Computed values

formula  space group  system  theory  remark  result
trigonal HfZr3P4  P3m1, No. 156  V_P[0] defect (site 2 of 4), 32 atoms per supercell  PBEsol  -  electronic density of states near the Fermi level (within about 0.4 eV) 0.352 states/eV per atom
hexagonal Zr3Ti3Ge2P  P-62m, No. 189  V_Ti[0] defect, pure-element reservoirs, 27-atom supercell  HSE06  doubtful: it includes the strain energy of another functional's geometry  formation enthalpy 3.3 eV